Crystal  Space group  Theory  Result
AuPd6La2  P-3m1  DFT-r2SCAN  average net Bader charge per La atom 1.62 e; average net Bader charge per Pd atom -0.45 e; average net Bader charge per Au atom -0.56 e
Rh2CoMgN  P4/mmm  DFT-r2SCAN  average net Bader charge per Mg atom 1.61 e; average net Bader charge per Co atom 0.40 e; average net Bader charge per Rh atom -0.43 e; average net Bader charge per N atom -1.16 e
GaAg3Sr2Ge4  P-4m2  DFT-r2SCAN  average net Bader charge per Sr atom 1.41 e; average net Bader charge per Ag atom -0.42 e; average net Bader charge per Ga atom 0.15 e; average net Bader charge per Ge atom -0.43 e
Li2ScPuO6  R3  r2SCAN+U  average net Bader charge per Li atom 0.91 e; average net Bader charge per Sc atom 2.14 e; average net Bader charge per Pu atom 2.79 e; average net Bader charge per O atom -1.12 e